Simulation summary

isolated neutral Sn–Ir diatomic system, head-on impact, CM-frame energies, lowest electronic state obtained; scalar-relativistic Hartree-Fock (remark: not checked against measurements; lacks spin-orbit coupling, which matters here); minimum interatomic separation R_min in a collision at 1 eV: 2.091 Å; minimum interatomic separation R_min in a collision at 3 eV: 1.987 Å; minimum interatomic separation R_min in a collision at 10 eV: 1.784 Å; minimum interatomic separation R_min in a collision at 30 eV: 1.548 Å; minimum interatomic separation R_min in a collision at 100 eV: 1.264 Å; minimum interatomic separation R_min in a collision at 300 eV: 1.006 Å
gaseous Fe(CO)2, name: dicarbonyliron; binary-encounter-Bethe (BEB) theory on Hartree-Fock orbitals with an ωB97M-V threshold (remark: not checked against measurements; Hartree-Fock's electronic state may differ from DFT's); Maxwellian electron-impact ionization rate coefficient at T_e = 2 eV: 6.8e-16 m³/s; Maxwellian electron-impact ionization rate coefficient at T_e = 3 eV: 3.1e-15 m³/s; Maxwellian electron-impact ionization rate coefficient at T_e = 5 eV: 1.3e-14 m³/s; Maxwellian electron-impact ionization rate coefficient at T_e = 10 eV: 5.8e-14 m³/s
the gas-phase dissociation ZnCl2(OMe2) → ZnCl2 + Me2O; ωB97M-V//ωB97X-D3(BJ) (remark: not checked against measurements); D_0: 0.72 eV
a-SiO2 (4.1 OH/nm²), reaction O-H* + SiMe3(OMe) → O-SiMe3* + MeOH (SiMe3(OMe) = methoxytrimethylsilane), surface cell area 1.45 nm²; r²SCAN+rVV10 (remark: not checked against measurements; one patch of a glass that a learned potential made; the slab has a lower form); reaction energy to the adsorbed products, relative to the separated reactants: -0.86 eV; net reaction energy with reactants and products at infinite separation: -0.39 eV; energy cost of desorbing the volatile by-product: 0.47 eV
TaNiTe2 [Pmna], r2SCAN structure, axes c < b < a; HSE06 + Boltzmann transport with a constant relaxation time (remark: the same calculation in r2SCAN missed its lab check on Hall coefficients for a constant mean free path; without dispersion, so weakly bound layers or chains may lie too far apart; so anisotropic that a polycrystal's value can lie far from the mean); ordinary Hall coefficient R_0 at 295 K in a weak field parallel to a (negative for electron-like carriers): -10.0 ×10⁻¹⁰ m³/C; ordinary low-field Hall coefficient R_H for B ∥ b at 295 K (negative for electrons): 12.1 ×10⁻¹⁰ m³/C; ordinary Hall coefficient R_0 in the low-field limit (T = 295 K, H ∥ c, negative for electrons): -18.9 ×10⁻¹⁰ m³/C; directionally averaged low-field Hall coefficient R_0 at T = 295 K: -5.59 ×10⁻¹⁰ m³/C
cluster of 6 Ir atoms on Ag(111), lowest in energy among the flat-lying isomers; r²SCAN+rVV10; minimum Ir-Ir interatomic distance in the cluster: 2.38 Å; d_min(Ag_surf): 2.65 Å; overall charge state of the cluster from Bader charge analysis: -0.77 e; sum of the Hirshfeld spin moments of the cluster atoms: 0.6 μ_B; adhesion energy relative to the free cluster frozen in its supported geometry (positive = bound): 10.06 eV
the reactant complex of the gas-phase ligand exchange BBr3 + SiH3N(CH3)2 → BBr2N(CH3)2 + SiH3Br, singlet; PW6B95-D3(BJ)//ωB97X-D3(BJ) (remark: not checked against measurements); H_rel (298 K, separated reactants as zero): -107.7 kJ/mol
the reaction Ti(Cp)* → Ti* + (Cp)* on N/Ti-terminated TiN(100); harmonic transition-state theory on rev-vdW-DF2 (remark: this method missed its lab check on barriers; the saddle has no imaginary mode on a rigid slab); log10(k_1/s⁻¹), forward step, T = 200 °C: -5.1; log10(k_1/s⁻¹), forward step, T = 300 °C: -2.0; log10(k_1/s⁻¹), forward step, T = 400 °C: 0.2; base-10 logarithm of the per-site reverse rate constant in s⁻¹ at 300 °C and unit coverages: 12.5
amorphous Ga-Zn-O with Ga:Zn = 1:2, nearest metal to an H on metal at interstitial H (charge -1); r²SCAN ΔSCF (remark: not checked against measurements; a learned potential made the glass; without the cell's charged background, about 0.2 eV higher per unit of positive charge; some sites include a lasting rearrangement of the glass; most sites probably have a lower form); average Zn 2p chemical shift at 6 zinc sites from the mean zinc binding energy in the defect-free film: -0.01 eV; minimum Zn 2p core-level shift (CLS) across 6 Zn sites, referenced to the mean Zn binding energy in the defect-free film: -0.37 eV; Zn 2p binding energy minus its mean over Zn atoms in the defect-free film, highest of 6 sites where the atom in question is Zn: 0.50 eV
single K atom on freestanding pristine monolayer 1H-NbS2; r²SCAN+rVV10 on rev-vdW-DF2 geometries (remark: this method missed its lab check; noisy, as this method makes the sheet falsely magnetic); binding energy at the most stable site, relative to the free atom (positive = bound): 3.64 eV; saddle-point energy for passing through, measured from the free-atom limit: 4.50 eV
aqueous cleavage of the Si-O bond of Si(CH2SiH3)(OH)2-OSiH3 (a cluster model of a low-k film or a silane's monolayer) by HF with H3O⁺, extra explicit H2O: 3, etchant: 1 mol/L, preassociated, mechanism: associative; PBE0-D3(BJ)/SMD//B3LYP-D4 (remark: this method missed its lab check); G(INT4, adduct) − G(separated reactants) at 25 °C: 48.3 kJ/mol; ΔG of the product complex vs. separated reactants (25 °C): 8.1 kJ/mol
gaseous Fe(allyl), name: (allyl)iron; B2GP-PLYP-D3(BJ)//ωB97X-D3(BJ) (remark: not checked against measurements; a ground state's spin is unsure); ionisation energy (vertical): 6.68 eV; adiabatic ionization energy (AIE): 6.49 eV; electron affinity at the fixed neutral geometry: 0.64 eV
SiHOC(CH3)(CHC(CH3)(O)) on Ir(111); rev-vdW-DF2; r(Si–H) within the adsorbate: 1.49 Å
InGaZnO4 in a low-density amorphous state at 4.75 g/cm³, O atom (bonded to 2 Ga and 1 Zn; 2.70 Å from the defect) at interstitial H (charge -1; as H on metal; nearest metals In at 1.7 Å, Zn at 2.8 Å, Ga at 3.6 Å and Ga at 3.8 Å); r2SCAN (remark: such values missed their lab check; a learned potential made the glass; usually not the lowest form at this charge); electric quadrupole coupling constant C_Q of the O-17 nucleus: 5.91 MHz; electric field gradient asymmetry parameter: 0.64
ruthenium [P63/mmc], C atom adsorption on the (0001) surface, (01-19) vicinal, no reconstruction, terraces averaging 10.5 Å in width separated by alternating A- and B-type steps, coverage of one C per 8.1 Å of step, C adsorbed at the close-packed A-step with a square microfacet, binding to 1 Ru in the edge row; PBEsol (remark: not checked against measurements; on a coarse k-mesh; may be a saddle); site energy referenced to the most favourable position at the step: 2.44 eV
a-MoO3 vs. a-SiO2 substrate pair (the former modeling Mo native oxide with 4.1 OH/nm², the latter with 4.1 OH/nm²), initial uptake of HfCl4 after the inhibitor acetic acid (100 Pa; a layer with a one-molecule gap in each cell wherever it stays), precursor partial pressure 10 Pa; transition-state theory on rev-vdW-DF2//r²SCAN+rVV10 (no better than guessing on published processes) (remark: this method missed its lab check on sticking probabilities; first steps on ideal surfaces, not a film's selectivity; one patch of a glass that a learned potential made; the slab has a lower form; this approach missed its lab check on selectivity; uptake on SiO2 may be too low; uptake on oxidised Mo is rough); base-10 logarithm of the oxidized-Mo-to-SiO2 uptake rate ratio at 150 °C: 1.4
bixbyite indium oxide, Ga substitutional on In (Ga_In), at the 8a Wyckoff position, CN = 6 (O), d_avg = 2.18 Å, Δμ_i = 0 for all exchanged species, referenced to the pure elements; HSE06 (remark: not checked against measurements); energy of defect formation with the Fermi level at the gap centre: -0.32 eV; favored charge state for the Fermi level at the gap center: 0.00 e; defect formation energy of the 0 charge state for E_F at the valence band edge: -0.32 eV
gaseous Fe(CO)4(PF3); PBE0-D3(BJ); Fe-L bond length (L bound through C): 1.782 Å; Fe-L bond length (L bound through P): 2.080 Å; central Fe atomic charge from intrinsic atomic orbitals: 0.37 e; Bader charge of the central Fe atom: 0.58 e
gallium phosphide, P vacancy (V_P), charge 0, spin 1/2, about Cs symmetry, nucleus: P with 4 Ga at 2.35 to 2.37 Å, 2.36 Å from the atom with the most spin, mean of 2 alike; HSE06 (remark: this charge is never the stable one; the isotropic part lacks core polarization); ³¹P Fermi contact hyperfine constant: 59.9 MHz; b(³¹P) (A∥ = a + 2b): 11.8 MHz
gaseous SnCl2(NMe2)2, name: dichlorobis(dimethylamido)tin; ωB97X-D3(BJ); ZPE: 4.558 eV
BN [P63/mmc], cleavage on the (0001) plane, layered hexagonal structure, cut between atomic planes 3.26 Å apart, with B and N outermost on both sides; r²SCAN+rVV10 (remark: on a k-mesh that may miss the band edges); computed band gap at a rigid opening of 1.05 Å: 4.88 eV; computed band gap at a rigid opening of 1.4 Å: 4.88 eV; computed band gap at a rigid opening of 1.9 Å: 4.81 eV; computed band gap at a rigid opening of 2.6 Å: 4.78 eV; computed band gap at a rigid opening of 3.6 Å: 4.87 eV
gas-phase reaction YCp3(SMe2) → YCp3 + Me2S; r²SCAN-D4//PBE0-D3(BJ) (remark: not checked against measurements); DH_298 (bond dissociation enthalpy): 64.1 kJ/mol
isolated neutral He–Co diatomic system, most stable electronic state found, E = 0 for the dissociated atoms; scalar-relativistic r²SCAN (remark: not checked against measurements; r2SCAN's free Co atom has a configuration that isn't the lowest in CCSD(T)); interaction potential at an internuclear distance of 1 Å: 8.208 eV; interaction potential at an internuclear distance of 1.1 Å: 4.919 eV; interaction potential at an internuclear distance of 1.2 Å: 3.025 eV; interaction potential at an internuclear distance of 1.3 Å: 1.948 eV; interaction potential at an internuclear distance of 1.4 Å: 1.315 eV; interaction potential at an internuclear distance of 1.5 Å: 0.867 eV
amorphous In-Zn-O with In:Zn = 1:3, Zn atom (bonded to 4 O; 3.62 Å from the defect) at an O vacancy (charge 0; the missing O was bonded to 1 In and 3 Zn; nearest metals Zn at 1.7 Å, Zn at 1.9 Å, In at 2.2 Å, Zn at 2.4 Å and Zn at 3.1 Å); r2SCAN (remark: such values missed their lab check; a learned potential made the glass; it may ionize in a larger cell; the sign means little, as η is near 1); QCC C_Q for Zn-67: 15.4 MHz; electric field gradient asymmetry parameter: 0.97